rVV10 run on B4P3N in Imm2, +3% biaxial strain in the (010) plane finished: E(ε) − E(0) = 43.49 meV/atom, mean in-plane stress (negative in compression) = 14.45 GPa